Computed values

| compound | system | method | remark | result |
|---|---|---|---|---|
| reaction Co(tmeda)Cl2* → CoCl2* + tmeda* on Si-terminated CoSi2(111) precovered with 2.7 N(CH3)2 per nm² | 1.49 nm² cell, tmeda: tetramethylethylenediamine | optB88-vdW//rev-vdW-DF2 | the same calculation in rev-vdW-DF2 missed its lab check on clean surfaces' barriers; a bond is so stretched that an adsorbate may be little more than its pieces; includes a transfer of charge that depends on the cell, and is probably overstated; DFT didn't follow the whole path; further bonds break past the saddle | forward barrier E<sub>a</sub>,fwd, referenced to the adsorbed reactant 0.76 eV |
| Co(CO)<sub>3</sub>(NO)* → Co(CO)<sub>2</sub>(NO)* + CO* on the (110) face of CoAl, Al/Co-terminated, with 4.4 CH<sub>3</sub> nm⁻² preadsorbed | 0.91 nm² cell | RPBE//rev-vdW-DF2 | the layer rearranges into a higher form than its reference, and a lower one may exist; the saddle has no imaginary mode on a rigid slab; further bonds break past the saddle; the top lies below the separated reactants or products | forward barrier E<sub>a</sub>,fwd, referenced to the adsorbed reactant -0.02 eV |
| splitting of surface-bound WOCl<sub>4</sub> into adsorbed WCl<sub>4</sub> and one oxygen adatom on the silicon-terminated (112) face of tetragonal WSi<sub>2</sub> precovered with 6.4 chlorine atoms per square nanometer | 1.24 nm² cell | r2SCAN+rVV10//rev-vdW-DF2 | the same calculation in rev-vdW-DF2 missed its lab check on clean surfaces' barriers; the surface itself rearranges; the layer has a lower arrangement that the search missed; the saddle has no imaginary mode on a rigid slab; the layer rearranges into a higher form than its reference, and a lower one may exist; may include a further rebuilding of the surface; DFT didn't follow the whole path; the saddle is mainly another motion than the bond's breaking | forward barrier E<sub>a</sub>,fwd, referenced to the adsorbed reactant 1.33 eV |
| the reaction H2O2* → 2 OH* on Rh(111) precovered with 1.9 (EtCp) per nm² | 1.57 nm² cell | r2SCAN+rVV10//rev-vdW-DF2 | the same calculation in rev-vdW-DF2 missed its lab check on clean surfaces' barriers; the slab's lower magnetic state isn't used; the top lies below the separated reactants or products | forward barrier E<sub>a</sub>,fwd, referenced to the adsorbed reactant -0.03 eV; E<sub>TS</sub> − E(separately adsorbed products) 3.17 eV |
| bond cleavage in N<sub>2</sub>H<sub>4</sub>* to yield NH<sub>2</sub>NH* and H* on Mo(110) with an acetylacetonate adlayer of 2.3 ligands nm⁻² | 1.75 nm² cell, acac: acetylacetonate | RPBE//rev-vdW-DF2 | the layer has a lower arrangement that the search missed | forward barrier E<sub>a</sub>,fwd, referenced to the adsorbed reactant 0.98 eV; E<sub>TS</sub> − E(separately adsorbed products) 1.64 eV |
| the reaction Ir(EtCp)(chd)* → Ir(cyclo[C(CH2CH2)CHCHCHCH])(chd)* + H* on Ir(100) | chd: 1,3-cyclohexadiene | r2SCAN+rVV10//rev-vdW-DF2 | the same calculation in rev-vdW-DF2 missed its lab check; an adsorbed state has a lower form, perhaps behind a barrier | forward barrier E<sub>a</sub>,fwd, referenced to the adsorbed reactant 0.47 eV |
| Si<sub>2</sub>H<sub>6</sub> decomposition (Si<sub>2</sub>H<sub>6</sub>* → 2 SiH<sub>3</sub>*) on Si-terminated tetragonal MoSi<sub>2</sub>(112) predosed with 19.4 Mo per nm² | 1.24 nm² cell | RPBE//rev-vdW-DF2 | the surface itself rearranges; the layer rearranges into a lower form than its reference; an adsorbed state may be short-lived; it may split as it lands; the path may rise further; only an estimate, as no saddle converged; further bonds break past the saddle | forward barrier E<sub>a</sub>,fwd, referenced to the adsorbed reactant 0.40 eV |
| Ta(CH<sub>3</sub>)<sub>3</sub>Cl<sub>2</sub>* → Ta(CH<sub>2</sub>)(CH<sub>3</sub>)<sub>2</sub>Cl<sub>2</sub>* + H* step on Al-terminated Al<sub>3</sub>Ta(110) at a C<sub>2</sub>H<sub>5</sub> precoverage of 5.0 nm⁻² | 1.4 nm² cell | RPBE//rev-vdW-DF2 | the layer rearranges into a higher form than its reference, and a lower one may exist; a lower path may have been missed; the reactant is unbound in this method, so this means little | forward barrier E<sub>a</sub>,fwd, referenced to the adsorbed reactant 3.47 eV |
| reaction Si3H8* → SiH3SiH2SiH2* + H* on Si-terminated IrSi(011) (axes b < a < c) precovered with 2.5 CH2CHCH2 per nm² | 1.57 nm² cell | optB88-vdW//rev-vdW-DF2 | the same calculation in rev-vdW-DF2 missed its lab check on clean surfaces' barriers; it may split as it lands; the saddle has no imaginary mode on a rigid slab; the layer rearranges into a higher form than its reference, and a lower one may exist; the saddle is mainly another motion than the bond's breaking | forward barrier E<sub>a</sub>,fwd, referenced to the adsorbed reactant 0.48 eV |
| adsorbed AlCl₃ → adsorbed AlCl₂ + adsorbed Cl on η2-CuAl(001) with Al/Cu termination, lattice axes labelled so that b < c < a | - | optB88-vdW//rev-vdW-DF2 | the same calculation in rev-vdW-DF2 missed its lab check | forward barrier E<sub>a</sub>,fwd, referenced to the adsorbed reactant 0.55 eV; transition-state energy referenced to the vapor-phase reactant -1.73 eV |
| the reaction Ru(CH2CHCH2)2(cod)* → Ru(CH2CHCH2)(CH2CCH2)(cod)* + H* on Ru(0001) precovered with 10.1 H per nm² | 1.59 nm² cell, cod: 1,5-cyclooctadiene | rev-vdW-DF2 | this method missed its lab check on clean surfaces' barriers; the search may have missed a lower arrangement of the layer | forward barrier E<sub>a</sub>,fwd, referenced to the adsorbed reactant 0.84 eV |
| reaction Al(C2H5)(Cp)* → Al(Cp)* + C2H5* on Al/Cu-terminated θ-CuAl2(101) | - | r2SCAN+rVV10//rev-vdW-DF2 | the same calculation in rev-vdW-DF2 missed its lab check | forward barrier E<sub>a</sub>,fwd, referenced to the adsorbed reactant 0.56 eV |
| reaction SiH3Cl* → SiH2Cl* + H* on Si-terminated MnP-type RhSi(011) (axes b < a < c) precovered with 4.4 CH2CHCH2 per nm² | 1.58 nm² cell | r2SCAN+rVV10//rev-vdW-DF2 | the same calculation in rev-vdW-DF2 missed its lab check on clean surfaces' barriers; an adsorbed state may be short-lived; the layer rearranges into a higher form than its reference, and a lower one may exist; DFT didn't follow the whole path | forward barrier E<sub>a</sub>,fwd, referenced to the adsorbed reactant 0.78 eV |
| the reaction Al(CH3CH(CH2)CH3)F2* → Al(CH3CH(CH2)CH3)F* + F* on Al-terminated Ni2Al3(10-11) | - | RPBE//rev-vdW-DF2 | - | forward barrier E<sub>a</sub>,fwd, referenced to the adsorbed reactant 0.68 eV; transition-state energy referenced to the vapor-phase reactant -0.98 eV |
| reaction CH3C(CH2)C(CH3)CH3* → dmbd* + H* on Al/Ru-terminated RuAl(110) | dmbd: 2,3-dimethylbutadiene | optB88-vdW//rev-vdW-DF2 | the same calculation in rev-vdW-DF2 missed its lab check | forward barrier E<sub>a</sub>,fwd, referenced to the adsorbed reactant 0.15 eV |
| reaction Ti(N(CH3)2)3(Cp)* → Ti(N(CH3)2)2(Cp)* + N(CH3)2* on N/Ti-terminated TiN(100) | - | rev-vdW-DF2 | this method missed its lab check | forward barrier E<sub>a</sub>,fwd, referenced to the adsorbed reactant 1.17 eV |
| surface reaction AlHF_ads → AlH_ads + F_ads on single-crystal Pt(111) | - | optB88-vdW//rev-vdW-DF2 | the same calculation in rev-vdW-DF2 missed its lab check; the saddle has no imaginary mode on a rigid slab | forward barrier E<sub>a</sub>,fwd, referenced to the adsorbed reactant 1.64 eV |
| elementary step SiH<sub>3</sub>N(CH<sub>3</sub>)<sub>2</sub>* ⟶ N(CH<sub>3</sub>)<sub>2</sub>* + SiH<sub>3</sub>* on TaSi<sub>2</sub>(10-12) (Si termination) precovered with 7.9 CH<sub>3</sub>/nm² | 1.53 nm² cell | RPBE//rev-vdW-DF2 | the surface itself rearranges; an adsorbed state may be short-lived; it may split as it lands; the layer has a lower arrangement that the search missed; the saddle has no imaginary mode on a rigid slab; the layer rearranges into a higher form than its reference, and a lower one may exist; the reactant is unbound in this method, so this means little | forward barrier E<sub>a</sub>,fwd, referenced to the adsorbed reactant 2.73 eV |
| splitting of SiH<sub>3</sub>CH<sub>3</sub>* into CH<sub>3</sub>* and SiH<sub>3</sub>* on the silicon-terminated (110) face of Mo<sub>3</sub>Si already carrying 17.7 adsorbed fluorine atoms per square nanometer | 1.35 nm² cell | RPBE//rev-vdW-DF2 | the surface itself rearranges; the layer rearranges into a higher form than its reference, and a lower one may exist; only an estimate, as no saddle converged; the reactant is unbound in this method, so this means little | forward barrier E<sub>a</sub>,fwd, referenced to the adsorbed reactant 4.56 eV |
| the reaction Al(C2H5)F* → Al(C2H5)* + F* on Al-terminated D023-ZrAl3(110) | - | RPBE//rev-vdW-DF2 | - | forward barrier E<sub>a</sub>,fwd, referenced to the adsorbed reactant 0.34 eV |
| elementary step TiBr<sub>4</sub>* → TiBr<sub>3</sub>* + Br* on the Al-terminated (110) surface of Al<sub>3</sub>Ti at a preadsorbed Al coverage of 17.1 nm⁻² | 1.4 nm² cell | r2SCAN+rVV10//rev-vdW-DF2 | the same calculation in rev-vdW-DF2 missed its lab check on clean surfaces' barriers; DFT didn't follow the whole path | forward barrier E<sub>a</sub>,fwd, referenced to the adsorbed reactant 0.07 eV; transition-state energy referenced to the vapor-phase reactant -0.60 eV |
| the reaction AlH3(N(CH3)3)* → AlH2(N(CH3)3)* + H* on Al/Ir-terminated IrAl(110) precovered with 15.6 Ir per nm² | 1.02 nm² cell | optB88-vdW//rev-vdW-DF2 | the same calculation in rev-vdW-DF2 missed its lab check on clean surfaces' barriers; a bond is so stretched that an adsorbate may be little more than its pieces; an adsorbed state may be short-lived; it may split as it lands | forward barrier E<sub>a</sub>,fwd, referenced to the adsorbed reactant 0.09 eV |
| surface reaction SiH<sub>2</sub>Cl<sub>2</sub>* → SiHCl<sub>2</sub>* + H* on the (100) face of δ-Ni<sub>2</sub>Si (lattice axes ordered b < a < c) with Ni termination and 22.9 preadsorbed Ni per nm² | 1.05 nm² cell | rev-vdW-DF2 | this method missed its lab check on clean surfaces' barriers; an adsorbed state may be short-lived; it may split as it lands; the saddle is mainly another motion than the bond's breaking | forward barrier E<sub>a</sub>,fwd, referenced to the adsorbed reactant 0.04 eV |
| surface reaction HF(a) → F(a) + H(a) on Si-terminated HfSi(210), indexed with b < c < a | - | RPBE//rev-vdW-DF2 | - | forward barrier E<sub>a</sub>,fwd, referenced to the adsorbed reactant 0.06 eV; transition-state energy referenced to the vapor-phase reactant -0.30 eV |
| reaction SiH3CH3* → CH3* + SiH3* on Si-terminated NbSi2(10-12) precovered with 7.8 CH3 per nm² | 1.53 nm² cell | r2SCAN+rVV10//rev-vdW-DF2 | the same calculation in rev-vdW-DF2 missed its lab check on clean surfaces' barriers; the surface itself rearranges; the barrier may be far too high, as the path may not begin at the reactant's lowest pose; the layer rearranges into a higher form than its reference, and a lower one may exist; may include a further rebuilding of the surface; only an estimate, as no saddle converged | forward barrier E<sub>a</sub>,fwd, referenced to the adsorbed reactant 1.42 eV |
| reaction Hf(N(CH3)2)2Cp(NH)* → Hf(N(CH3)2)2(Cp)* + NH* on Hf/N-terminated HfN(100) | - | RPBE//rev-vdW-DF2 | the barrier may be far too high, as the path may not begin at the reactant's lowest pose; only an estimate, as no saddle converged | forward barrier E<sub>a</sub>,fwd, referenced to the adsorbed reactant 1.77 eV |
| dissociation of adsorbed CH<sub>3</sub>NC(CH<sub>3</sub>)N into adsorbed CH<sub>3</sub>CNCH<sub>3</sub> and N on Ni/Si-terminated NiSi(010) (b < a < c setting) | - | rev-vdW-DF2 | this method missed its lab check | forward barrier E<sub>a</sub>,fwd, referenced to the adsorbed reactant 0.99 eV |
| H loss from SiH<sub>2</sub>I<sub>2</sub>* to give SiHI<sub>2</sub>* and H* on the Si-terminated (111) facet of NiSi<sub>2</sub> already carrying 8.7 Cl adatoms per nm² | 1.15 nm² cell | optB88-vdW//rev-vdW-DF2 | the same calculation in rev-vdW-DF2 missed its lab check on clean surfaces' barriers; the surface itself rearranges; the layer rearranges into a higher form than its reference, and a lower one may exist | forward barrier E<sub>a</sub>,fwd, referenced to the adsorbed reactant 2.20 eV; transition-state energy referenced to the vapor-phase reactant 1.69 eV; coverage-induced shift of the transition-state energy from its clean-surface value, both relative to the gas phase 1.63 eV |
| cleavage of AlCl₃* into AlCl₂* and Cl* on NiAl(110) with Al/Ni termination and 3.0 preadsorbed EtCp per nm² | lateral cell area: 1.64 nm² | r2SCAN+rVV10//rev-vdW-DF2 | the same calculation in rev-vdW-DF2 missed its lab check on clean surfaces' barriers | forward barrier E<sub>a</sub>,fwd, referenced to the adsorbed reactant 0.61 eV |
| SiBr<sub>2</sub>* → SiBr* + Br* on Si-terminated ZrSi<sub>2</sub>(021) (c < a < b) | - | RPBE//rev-vdW-DF2 | - | forward barrier E<sub>a</sub>,fwd, referenced to the adsorbed reactant 0.21 eV; transition-state energy referenced to the vapor-phase reactant -1.44 eV |
| the reaction AlH(hfac)* → AlH* + hfac* on Cu(111) | hfac: hexafluoroacetylacetonate | r2SCAN+rVV10//rev-vdW-DF2 | the same calculation in rev-vdW-DF2 missed its lab check; a much lower path may exist | forward barrier E<sub>a</sub>,fwd, referenced to the adsorbed reactant 2.28 eV |
| decomposition of SiH<sub>3</sub>Cl* to SiH<sub>3</sub>* + Cl* on Co/Si-terminated CoSi(100) preloaded with 1.9 (EtCp)/nm² | 1.56 nm² cell | optB88-vdW//rev-vdW-DF2 | the same calculation in rev-vdW-DF2 missed its lab check on clean surfaces' barriers; it may split as it lands | forward barrier E<sub>a</sub>,fwd, referenced to the adsorbed reactant 0.37 eV |